| Crystal | Symmetry | Method | Atomic volume [A^3/atom] |
|---|---|---|---|
| HfMo3C2N2 | C2/m | HISS | 11 |
| AuIn | P2_1/m, monoclinic | HISS | 21 |